## bare W(110), reaction EtSH → SEt* + H* (by S-H scission; EtSH = ethanethiol), 1.13 nm² cell, gas at 10 Pa
transition-state theory on r2SCAN+rVV10 results
remark: this method missed its lab check on sticking probabilities; an upper limit; no saddle was found
log10 of the reactive uptake coefficient at 250 °C: 0.0

## gas-phase electron-impact dissociative ionization TeCl(NH<sub>2</sub>) + e⁻ → NH<sub>2</sub>⁺ + TeCl + 2e⁻
r2SCAN-D4//ωB97X-D3(BJ) results
remark: not checked against measurements
thermochemical threshold at 0 K: 13.31 eV

## gaseous AlMeEt, name: ethyl(methyl)aluminium
PBE0-D3(BJ)//ωB97X-D3(BJ) results
AIE: 6.14 eV

## AlN (aluminum nitride) in P6<sub>3</sub>mc, 30° Shockley partial on (0001), Burgers vector 1/3⟨1-100⟩, line along ⟨11-20⟩, glide plane (0001), core structure: shuffle set, without the glide set's core column, dipole array with cores 14 Å apart
r²SCAN results
remark: not checked against measurements
shortest Al-N bond length at the N core: 1.82 Å
maximum Al–N bond length at the N core: 1.94 Å

## hydroxylated m-ZrO<sub>2</sub>(-111) surface (4.5 bridging OH/nm²), inhibitor layer of pyridine (bound by pyridine → pyridine*), in-plane cell area 1.33 nm²
ωB97M-V//r2SCAN+rVV10 results
remark: r2SCAN+rVV10 missed its lab check on layers' densities and losses; this layer may not form
saturation coverage θ<sub>sat</sub> (filled until no sites remain or further molecules gain over 0.5 eV less than the first): 3.8 molecules per nm²

## am-InGaZnO<sub>4</sub>, Zn atom (bonded to 5 O; 2.60 Å from the defect) at interstitial H (charge +1; as a hydroxyl; nearest metals In at 2.4 Å, Zn at 2.5 Å, Zn at 2.6 Å, In at 2.6 Å and Ga at 2.7 Å)
LAK on r2SCAN geometries results
remark: such values missed their lab check; a learned potential made the glass
⁶⁷Zn quadrupolar coupling constant C_Q: 27.9 MHz

## deposition reaction Mo(CH<sub>2</sub>CHCH<sub>2</sub>)<sub>4</sub> + 2 H<sub>2</sub> → Mo + 6 C<sub>2</sub>H<sub>4</sub> (solid Mo, all other species gaseous)
CCSD(T) with measured sublimation enthalpies results
ΔH<sub>rxn</sub>(298 K): -0.12 eV

## wurtzite AlN with Gd on 16.7% of the cation sites, (0001) film at -3% biaxial strain, one quasi-random Al40Gd8N48 cell, lowest unconstrained path found for polarization reversal in 48 formula units
HSE06 on r2SCAN+rVV10 geometries results
remark: not checked against measurements
barrier height for polarization switching: 58.7 meV per formula unit